{"compound": "HfPt8", "space_group": "I4/mmm", "system": "neutral Pt vacancy (next to 2 Hf and 10 Pt), 27-atom cell", "method": "DFT (PBEsol)", "density of states within about 0.4 eV of the Fermi level [states/eV per atom]": 0.795}
{"compound": "Re3As7", "space_group": "Im-3m", "system": "As-site Ge (Ge_As) (next to 1 As and 3 Re), site fraction 1/28", "method": "r2SCAN meta-GGA", "density of states within about 0.4 eV of the Fermi level [states/eV per atom]": 0.418}
{"compound": "Ti2NiAl(100) surface", "space_group": "I4/mmm", "system": "t_film = 4.1 Å", "method": "DFT (PBEsol)", "density of states within about 0.2 eV of the Fermi level [states/eV per atom]": 1.060}
{"compound": "Sc2SbTe", "space_group": "R3m", "system": "neutral antisite Sc on the Te sublattice (Sc_Te), 28-atom cell, μ_i = μ_i(pure element)", "method": "SevenNet-0 (machine-learned potential)", "formation energy [eV]": 3.83}
{"compound": "IrPdCoNiSi2", "space_group": "Pmm2", "method": "DFT-LDA", "volume [Å³/atom]": 12.0}
{"compound": "SrRuGe3", "space_group": "P63/mmc", "method": "HSE06 hybrid DFT", "density of states within about 0.4 eV of the Fermi level [states/eV per atom]": 0.245}
{"compound": "tin(II) selenide", "space_group": "P21/m", "system": "2D sheet, layer count 2", "method": "r2SCAN+rVV10", "remark": "doubtful: the cells may differ in a second way, such as a distortion that only some of them made, so their differences needn't come from the stated change", "hole mass (harmonic mean over directions) [m_e]": 0.230}
{"compound": "PtAl3(100) surface", "space_group": "Pnma", "system": "t_film = 13.7 Å", "method": "HSE12s", "theoretical band gap [eV]": 0.00}
{"compound": "Ni10Sn3", "space_group": "P63/m", "method": "MACE-MPA-0 (machine-learned potential)", "formation energy [eV/atom]": -0.12}
{"compound": "Bi4Sb2S2Te7", "system": "sheet", "method": "HSE06 hybrid DFT", "remark": "doubtful", "ionization potential [eV]": 5.71}
{"compound": "Nb4W3Mo4", "space_group": "C2/m", "method": "DFT (PBEsol)", "lowest optical phonon at the zone centre (negative if imaginary) [cm⁻¹]": 66.26}
{"compound": "Ga2AlN2As", "space_group": "Pm", "system": "neutral N vacancy (site 2 of 4), 24-atom cell", "method": "HSE06 hybrid DFT", "density of states within about 0.4 eV of the Fermi level [states/eV per atom]": 0.083}
{"compound": "MgZn3Bi2Sb2N8", "space_group": "P1", "method": "MACE-MPA-0+D3(BJ) (machine-learned potential)", "remark": "doubtful: it relaxed to a cell whose proportions differ from the given one's by over 8%", "formation energy [eV/atom]": 0.07}
{"compound": "InGa4AsSb4(11-20) surface", "space_group": "R3m", "system": "t_film = 8.6 Å", "method": "r2SCAN meta-GGA", "electron affinity [eV]": 3.94}
{"compound": "Sc6PtTe2", "space_group": "P31m", "system": "neutral missing Sc atom (v_Sc) (12-fold site), 27-atom cell, μ_i = μ_i(pure element)", "method": "DFT (PBEsol)", "formation energy [eV]": 1.75}
{"compound": "Pd14ZnAs", "space_group": "Amm2", "system": "Pd-site Ag (Ag_Pd) (site 1 of 7), site fraction 1/28", "method": "HSE06 hybrid DFT", "density of states within about 0.4 eV of the Fermi level [states/eV per atom]": 0.666}